Computed values

Compound	Symmetry	Functional	Result
FrCuCm2S4	Cmcm	r2SCAN+rVV10	hole mass (along a) 1.2 m_e; hole mass (along c) 3.4 m_e; hole mass (along b) 4.8 m_e
Gd1 I1 Po1	#59	r2SCAN+rVV10	hole mass (along a) 0.27 m_e; hole mass (along b) 0.65 m_e
CaCuV2O7	P2/c	r2SCAN meta-GGA	hole mass (at 22° from [101]) 19 m_e
Ti3SeBr4Cl3	P3	r2SCAN+U+rVV10	hole mass (in the ab plane) 6.5 m_e; hole mass (along c) 8.7 m_e
(N2H5)2(C6O4Cl2)	#14	r2SCAN+rVV10	hole mass (along b) 3.3 m_e; hole mass (at 6° from a) 23 m_e
C15H8Cl4N2O	#2	r2SCAN+rVV10	hole mass (at 9° from the normal to the ac plane) 1.8 m_e; hole mass (at 6° from a) 9.2 m_e
Bi2 Er1 S6 Tl3	#12	r2SCAN+rVV10	hole mass (at 7° from the normal to the ab plane) 0.57 m_e; hole mass (at 7° from a) 0.98 m_e; hole mass (along b) 1.1 m_e
CdHfO3	Pnma	r2SCAN meta-GGA	hole mass (along a) 2.7 m_e; hole mass (along c) 3.9 m_e; hole mass (along b) 5.3 m_e
Bi1 Br1 Se1	#62	r2SCAN+rVV10	hole mass (along c) 0.84 m_e; hole mass (along b) 1.3 m_e; hole mass (along a) 2.0 m_e
C6H20CuN10	#2	r2SCAN+rVV10	hole mass (at 16° from [011]) 6.7 m_e; hole mass (at 13° from [1−11]) 14 m_e; hole mass (at 15° from [110]) 49 m_e
BaAu2GeSeS3	P1	r2SCAN+rVV10	hole mass (at 2° from [1−1−1]) 0.31 m_e; hole mass (at 5° from [01−1]) 0.49 m_e; hole mass (at 7° from a) 1.7 m_e
Ag1 N2 Na1 O6	#15	r2SCAN meta-GGA	hole mass (along b) 6.1 m_e; hole mass (along a) 7.5 m_e
Ba3 Mn1 O9 Sn2	#164	r2SCAN+U	hole mass (in the ab plane) 2.2 m_e; hole mass (along c) 2.2 m_e
Cu1 O3 P1	#57	r2SCAN+rVV10	hole mass (along c) 2.2 m_e; hole mass (along b) 3.3 m_e; hole mass (along a) 14 m_e
Cl5 Na2 Ni1	#11	r2SCAN+U+rVV10	hole mass (at 5° from [10−1]) 4.6 m_e; hole mass (at 18° from [101]) 11 m_e; hole mass (along b) 18 m_e
CdIrF6	R-3	r2SCAN meta-GGA	hole mass (in the ab plane) 8.5 m_e; hole mass (along c) 13 m_e
Li3 Mn2 O5	#2	r2SCAN+U	hole mass (at 11° from b) 7.1 m_e; hole mass (at 19° from the normal to the ab plane) 16 m_e; hole mass (at 28° from [10−1]) 33 m_e
Ac2 Cs1 I1 O8	#10	r2SCAN meta-GGA	hole mass (along b) 1.2 m_e; hole mass (along a) 2.2 m_e
H5 K3 Pt1	#127	r2SCAN meta-GGA	hole mass (in the ab plane) 2.1 m_e; hole mass (along c) 2.3 m_e
C18H16N14O2Zn	#2	r2SCAN+rVV10	hole mass (at 3° from [111]) 2.1 m_e; hole mass (at 10° from [11−1]) 11 m_e
I3 O2 Rb7	#65	r2SCAN+rVV10	hole mass (along c) 0.52 m_e; hole mass (along a) 7.9 m_e
tetragonal WO3	#129	r2SCAN meta-GGA	hole mass (in the ab plane) 1.1 m_e
K2 O4 Ta1 Tl1	#42	r2SCAN meta-GGA	hole mass (along b) 2.2 m_e; hole mass (along c) 3.2 m_e; hole mass (along a) 3.4 m_e
Cs2 Gd1 Sc1 Se4	#164	r2SCAN+rVV10	hole mass (in the ab plane) 0.64 m_e; hole mass (along c) 18 m_e
C7H5Cl2NO2	P212121	r2SCAN+rVV10	hole mass (along c) 13 m_e; hole mass (along b) 14 m_e; hole mass (along a) 16 m_e
Ga2 Po1 Se2	#109	r2SCAN+rVV10	hole mass (in the ab plane) 1.4 m_e; hole mass (along c) 1.1 m_e
KEuO2	P63/mmc	r2SCAN meta-GGA	hole mass (in the ab plane) 1.6 m_e
Al1 Cl4 Tl1	#62	r2SCAN+rVV10	hole mass (along a) 1.2 m_e; hole mass (along c) 3.6 m_e; hole mass (along b) 7.5 m_e
Cs1 Li1 O3 Pu1	#11	r2SCAN meta-GGA	hole mass (along b) 0.81 m_e; hole mass (along [101]) 42 m_e
H1 Na1 O7 P2 Zn1	#2	r2SCAN meta-GGA	hole mass (at 10° from a) 2.1 m_e; hole mass (at 16° from c) 14 m_e; hole mass (at 5° from the normal to the ac plane) 36 m_e
Ho1 La2 Te6 Tl3	#12	r2SCAN+rVV10	hole mass (at 2° from the normal to the ab plane) 0.22 m_e; hole mass (across that direction) 0.31 m_e
Cl6 Ga1 Na2 Y1	#146	r2SCAN+rVV10	hole mass (in the ab plane) 3.2 m_e; hole mass (along c) 5.4 m_e